- bond scission SiH₂Cl₂* → SiH₂Cl* + Cl* on Ru/Si-terminated CsCl-structure RuSi(110) bearing 3.1 coadsorbed PF₃ per nm², 0.97 nm² cell: rev-vdW-DF2 (remark: the barrier may be too high, as the path starts above the reactants' lowest state) chlorine-silicon distance in the activated complex (bond being broken) 2.48 Å, modulus of the imaginary harmonic frequency of the transition structure on a rigid slab 41 cm-1, transition-state net Bader charge of the adsorbate -0.17 e, ZPE correction to the forward barrier 0.03 eV